[r²SCAN] orthorhombic Mn3Al2B2 (1 0 0) surface [Cmmm], thickness t = 4.3 Å: surface energy σ = 2.29 J m⁻²
[r²SCAN] AgSn2Bi [Cmcm]: average DOS within approximately ±0.2 eV of the Fermi level = 0.427 states/eV per atom
[PET-OMat-S (machine-learned potential)] Pd4CuIn [C2/m], Li substituting for Pd (next to 2 Cu, 3 In and 7 Pd), 1 in 24: energy of substitution = -0.60 eV
[HSE] orthorhombic Y6CoCu5 (0 0 1) surface [Immm], thickness t = 21.6 Å (remark: doubtful: it includes the strain energy of another functional's geometry): surface energy σ = 1.11 J m⁻²
[r2SCAN+D3(BJ)] monoclinic TaOI2 [C2/m] (remark: doubtful): harmonic average of the effective mass of holes over crystal directions = 1.439 m_e
[BLYP] B8 BaO (10-10) surface, thickness t = 13.0 Å (remark: doubtful): theoretical band gap Eg = 1.86 eV; vs lab value: bulk BaO (NaCl structure, Fm-3m): band gap = 3.98 eV (2 K, direct, at X)
[TASK] cubic KHgTlTe (1 1 0) surface [F-43m], thickness t = 5.7 Å (remark: doubtful: the cells may differ in a second way, such as a distortion that only some of them made, so their differences needn't come from the stated change): ionization potential (IP) = 3.57 eV
[HSE] monoclinic Ag2CdHg3Al2S8 [C2]: harmonic average of the effective mass of holes over crystal directions = 0.421 m_e, mixing enthalpy with respect to Ama2 AgCd2AlS4 and Ama2 AgHg2AlS4 = -1.648 meV/atom
[HSE] monoclinic TaSe3 [P2_1/m], Ta-site Pd (Pd_{Ta}) (site 2 of 2), site fraction 1/8: average DOS within approximately ±0.4 eV of the Fermi level = 0.174 states/eV per atom
[BEEF-vdW] orthorhombic YRuSi (0 1 0) surface [Pnma], thickness t = 4.3 Å: work function Φ = 3.36 eV
[SevenNet-l3i5 (machine-learned potential)] K3H2F [Immm]: incompressibility = 22 GPa
[r²SCAN] Pt2Al3 [P-3m1]: average DOS within approximately ±0.4 eV of the Fermi level = 0.177 states/eV per atom
[GGA-PBEsol] Zn6S5Se [C2], neutral Se-on-S antisite (site 3 of 3), 36-atom cell, from the pure elements: E_f = 0.36 eV
[HSE] trigonal Na2SrO2 (11-20) surface [P-3m1], thickness t = 5.6 Å: average nearest-neighbor distance = 2.310 Å, film thickness measured between the outermost atomic centers = 3.986 Å, shortest interatomic distance = 2.205 Å
[PET-OMat-S (machine-learned potential)] monoclinic WMo3Se5Te3 [Pm], neutral Se interstitial (Se_{i}), 24-atom supercell, elemental reference states (remark: doubtful: it includes the strain energy of another functional's geometry): E_f = 2.68 eV
[r²SCAN] rhombohedral Y4Ir2Pd [R-3m]: average DOS within approximately ±0.2 eV of the Fermi level = 0.479 states/eV per atom
[MACE-MPA-0 (machine-learned potential)] Co6BSi2 [P-62m], neutral Co-on-Si antisite, 27-atom cell, from the pure elements: E_f = 1.61 eV
[LDA] tetragonal YTi2Ga2 [I4/mmm] (remark: doubtful: it includes the strain energy of another functional's geometry): heat of formation = -0.46 eV/atom
[HSE] monoclinic PbP2O6 [P2_1/c], neutral H interstitial (H_{i}), 72-atom supercell, elemental reference states: E_f = 2.44 eV
[r²SCAN] monoclinic Mn3CrCo4Ge4 [C2/m]: net magnetic moment μ = 1.37 μ_B/atom
[r2SCAN+SOC] monoclinic Pd8AuZn2 (0 0 1) surface [C2/m], thickness t = 11.8 Å (remark: doubtful: it includes the strain energy of another functional's geometry): surface energy σ = 1.72 J m⁻²
[HSE] rhombohedral PtAg2Cu4 (11-20) surface [R3m], thickness t = 5.4 Å: theoretical band gap Eg = 0.00 eV
[PET-OMat-S (machine-learned potential)] tetragonal BaFeP [P4/nmm]: heat of formation = -0.75 eV/atom
[MACE-MPA-0 (machine-learned potential)] monoclinic W4Mo3 [C2/m]: GH = 137.2 GPa, aggregate Young's modulus Y (VRH) = 363.0 GPa, Poisson's ratio (Voigt–Reuss–Hill average) = 0.323, longitudinal wave velocity of the polycrystalline aggregate = 5.860 km/s, vt (polycrystal) = 2.996 km/s, θD^el = 397.5 K
[HSE] tetragonal Hf4Pt4AlInSb2 [I-4]: theoretical band gap Eg = 1.27 eV
[HSE] tetragonal Zr2TiZn3 (1 0 1) surface [P4/mmm], thickness t = 9.2 Å (remark: doubtful: it includes the strain energy of another functional's geometry): surface energy σ = 2.03 J m⁻²
[r²SCAN] Ru3Rh2CoAl6 [Immm], (001) surface, 18.8 Å film: average nearest-neighbor distance = 2.526 Å, film thickness measured between the outermost atomic centers = 16.64 Å, shortest interatomic distance = 2.493 Å
[r²SCAN] tetragonal Cu2InGaTe4 [I-42m], Ga-site Zn (Zn_{Ga}), site fraction 1/4: lattice parameter a = 6.117 Å, lattice constant c = 12.27 Å, mean distance between the dopant and its 4 nearest neighbours = 2.640 Å, ΔV_atom/V_atom = -0.347 %
[HSE12] monoclinic Ta2Se3 (0 1 0) surface [P2_1/m], thickness t = 5.0 Å: theoretical band gap Eg = 1.19 eV
[GGA-PBEsol] orthorhombic TiNbNi2 [Imma]: incompressibility = 188 GPa
[GGA-PBEsol] Bi4SeTe5 [C2/m] (remark: without LO-TO splitting): maximum zone-center phonon frequency (no LO-TO splitting) = 139 cm^-1
[rSCAN] tetragonal SrLaRu2Si2 [P4mm]: average DOS within approximately ±0.4 eV of the Fermi level = 0.592 states/eV per atom